Computed values

reaction (CH3)2NNH2* → N(CH3)2* + NH2* on Ru(0001) precovered with 1.3 dmpd per nm², 1.59 nm² cell, dmpd: 2,4-dimethylpentadienyl | harmonic transition-state theory on optB88-vdW//rev-vdW-DF2 (remark: the same calculation in rev-vdW-DF2 missed its lab check on clean surfaces' barriers; may be too fast, as any rise to the separated fragments isn't counted) | log₁₀ of the forward rate constant kf (s⁻¹) at 200 °C: 8.9 | log₁₀ of the forward rate constant kf (s⁻¹) at 300 °C: 9.6 | log₁₀ of the forward rate constant kf (s⁻¹) at 400 °C: 10.2
bare α-Al2O3(1-102) slab, ordered monolayer of the thiol C10H5F17S (R-SH → RS* + H*, R = 1H,1H,2H,2H-perfluorodecyl, H* on a surface anion), coverage 2.05 molecules nm⁻², 1 per surface cell | rev-vdW-DF2 (remark: not checked against measurements) | SAM formation energy per molecule vs the unfunctionalized surface and gas-phase precursor (negative if exothermic): -2.25 eV | grafting energy per unit area from the vapour onto the ungrafted surface (negative = favourable): -4.6 eV/nm²